Simulation summary

compound; space group; system; functional; remark; result
TaVN2; Pmn21; -; HSE12s+SOC; -; D(E) averaged from about 0.2 eV below to about 0.2 eV above E_F 0.216 states/eV per atom
HfTi3CN; Amm2, no. 38; -; optB88-vdW; -; D(E) averaged from about 0.2 eV below to about 0.2 eV above E_F 0.604 states/eV per atom
PrRhSi; P4/nmm, no. 129; -; PBEsol+SOC; -; "D(E) averaged from about 0.2 eV below to about 0.2 eV above E_F 2.129 states/eV per atom; maximum site-projected spin moment 1.939 μB; largest single-atom μ_orb (magnitude) 1.497 μB"
Sc2ZrIn; P4/mmm, no. 123; (001) plane strained biaxially by -1%; r²SCAN+D3(BJ)-ATM; -; "D(E) averaged from about 0.2 eV below to about 0.2 eV above E_F 0.853 states/eV per atom; average v_F 3.135 10⁵ m/s; ΔE vs. the undeformed cell 1.125 meV per atom; mean biaxial stress (tension positive) -0.639 GPa"
BaLaZn2Ge2; P-3m1; on the lattice of BaLaZn2Si2; HSE06; -; D(E) averaged from about 0.2 eV below to about 0.2 eV above E_F 0.435 states/eV per atom
CaCuSi3; I4mm, no. 107; -; rev-vdW-DF2; -; D(E) averaged from about 0.2 eV below to about 0.2 eV above E_F 0.203 states/eV per atom
Mg5Au3; Cmmm, no. 65; -; r2SCAN; -; D(E) averaged from about 0.2 eV below to about 0.2 eV above E_F 0.265 states/eV per atom
TaNi3; P63/mmc, no. 194; -; LDA; -; D(E) averaged from about 0.2 eV below to about 0.2 eV above E_F 0.513 states/eV per atom
CoPtGe2Si2; R-3m, no. 166; -; r²SCAN+rVV10; -; D(E) averaged from about 0.2 eV below to about 0.2 eV above E_F 0.211 states/eV per atom
PdCu2In; P4/mmm, no. 123; -; LDA; -; "D(E) averaged from about 0.2 eV below to about 0.2 eV above E_F 0.380 states/eV per atom; average v_F 7.217 10⁵ m/s"
tetragonal rutile VO2; -; uniaxial strain ε = +1% along [110]; LDA; -; "D(E) averaged from about 0.2 eV below to about 0.2 eV above E_F 0.639 states/eV per atom; spin polarization near the Fermi level 57.00 %; maximum site-projected spin moment 0.745 μB"
MnP-type PdSi; Pnma, no. 62; (100) plane strained biaxially by -3.6%; HSE03; -; "D(E) averaged from about 0.2 eV below to about 0.2 eV above E_F 0.227 states/eV per atom; ΔE vs. the undeformed cell 36.59 meV per atom; mean biaxial stress (tension positive) -10.09 GPa"
TiN; P63/mmc, no. 194; starting prototype: NiAs; LDA; -; "D(E) averaged from about 0.2 eV below to about 0.2 eV above E_F 0.447 states/eV per atom; average v_F 4.014 10⁵ m/s"
LaNi5Al2; I4/mmm, no. 139; -; HSE06; -; D(E) averaged from about 0.2 eV below to about 0.2 eV above E_F 0.339 states/eV per atom
In4AuCu; I422, no. 97; -; SOGGA11; -; D(E) averaged from about 0.2 eV below to about 0.2 eV above E_F 0.398 states/eV per atom
Nb2Pt; I4/mcm, no. 140; -; HSE12; -; "D(E) averaged from about 0.2 eV below to about 0.2 eV above E_F 0.557 states/eV per atom; Hill shear modulus 110.7 GPa; aggregate Young's modulus Y (VRH) 287.6 GPa; elastic constant C11 381.7 GPa; elastic constant C12 190.3 GPa; elastic constant C13 131.0 GPa"
BePbSn2Te4; P2/m, no. 10; -; PBEsol; -; "D(E) averaged from about 0.2 eV below to about 0.2 eV above E_F 0.118 states/eV per atom; Hill shear modulus 24.10 GPa; aggregate Young's modulus Y (VRH) 62.03 GPa; ν (Hill average) 0.287; longitudinal sound velocity v_l (polycrystalline) 3.393 km/s; polycrystalline transverse sound velocity 1.855 km/s"
rock-salt ScSe; -; (001) plane strained biaxially by +1%; GW (G0W0 from PBEsol); -; "D(E) averaged from about 0.2 eV below to about 0.2 eV above E_F 0.584 states/eV per atom; average v_F 6.992 10⁵ m/s"
LaScSbTe; R3m, no. 160; in the LaYSbTe lattice; rev-vdW-DF2; -; "D(E) averaged from about 0.2 eV below to about 0.2 eV above E_F 0.528 states/eV per atom; average v_F 4.949 10⁵ m/s"
Cr2Fe; Cmcm, no. 63; -; r2SCAN; doubtful; "D(E) averaged from about 0.2 eV below to about 0.2 eV above E_F 0.716 states/eV per atom; spin polarization near the Fermi level 26.68 %; maximum site-projected spin moment 2.727 μB"
ScAl2B6; P6/mmm; -; HSE12s+SOC; -; D(E) averaged from about 0.2 eV below to about 0.2 eV above E_F 0.158 states/eV per atom
ordered Sn0.2Ge0.4Si0.4; R3m, no. 160; -; PBEsol; -; D(E) averaged from about 0.2 eV below to about 0.2 eV above E_F 0.032 states/eV per atom
hexagonal YSi2; -; uniaxial [1-100] strain of +3.6%, laterally clamped; AM05; -; "D(E) averaged from about 0.2 eV below to about 0.2 eV above E_F 0.572 states/eV per atom; average v_F 6.848 10⁵ m/s"
Sc3O; R-3c, no. 167; -; LDA; -; D(E) averaged from about 0.2 eV below to about 0.2 eV above E_F 1.147 states/eV per atom
B2 NiAl; Pm-3m, no. 221; +4.5% [110]/[001] shear strain; WC; -; "D(E) averaged from about 0.2 eV below to about 0.2 eV above E_F 0.413 states/eV per atom; average v_F 7.058 10⁵ m/s"
ordered Sn0.375Si0.125Ge0.5; Amm2, no. 38; -; r2SCAN; -; D(E) averaged from about 0.2 eV below to about 0.2 eV above E_F 0.047 states/eV per atom
Ti3Ni2Ga; P4/mmm, no. 123; -; HISS; -; D(E) averaged from about 0.2 eV below to about 0.2 eV above E_F 0.532 states/eV per atom
ZrNbCSi; P-3m1, no. 164; -; r2SCAN; -; D(E) averaged from about 0.2 eV below to about 0.2 eV above E_F 0.380 states/eV per atom
CdCo3Al2; P4/mmm, no. 123; -; HSE06; -; D(E) averaged from about 0.2 eV below to about 0.2 eV above E_F 0.221 states/eV per atom
CaRhCu4; F-43m, no. 216; -; MS2; -; D(E) averaged from about 0.2 eV below to about 0.2 eV above E_F 0.400 states/eV per atom
MnGa; Cmcm, no. 63; +2.4% [100]/[010] shear strain; LDA; -; "D(E) averaged from about 0.2 eV below to about 0.2 eV above E_F 0.678 states/eV per atom; average v_F 3.284 10⁵ m/s; spin polarization near the Fermi level -18.21 %; maximum site-projected spin moment 2.650 μB"
Pt3P2; P-4m2, no. 115; -; r²SCAN+SOC; -; D(E) averaged from about 0.2 eV below to about 0.2 eV above E_F 0.548 states/eV per atom